a free-standing (010) film of 6 cation layers cut from polar orthorhombic (Pca21) HfO2, polar axis c, with 2 NH3 taken up on each face per 26 Å² cell / HSE06 on r²SCAN+rVV10 geometries (remark: this method missed its lab check; sensitive to the arrangement of H; the k-mesh can miss a band edge) / IP (bulk VBM, average of both sides) 5.19 eV
low-cristobalite SiO2(101) carrying 4.9 single (Q³) SiOH groups per 100 Å², reaction O-Ti(C5H5)(NMe2)2* + NH3 → O-Ti(C5H5)(NH2)(NMe2)* + HNMe2 (co-reactant's ligand exchange; following O-H* + TiCp(NMe2)3 → O-Ti(C5H5)(NMe2)2* + HNMe2; the grafted Ti is bonded to one O of the surface), cell area 1.63 nm² / HSE06-D3(BJ)//r²SCAN+rVV10 (remark: r2SCAN+rVV10 missed its lab check on barriers; a higher saddle may lie on the way) / intrinsic activation energy (adsorbed state to transition state) 1.09 eV / E(TS) − E(separated reactants) 0.34 eV / reverse barrier, transition-state energy minus that of an intermediate 0.38 eV / overall ΔE‡ including the desorption step (greatest rise from any state to any that follows it) 1.09 eV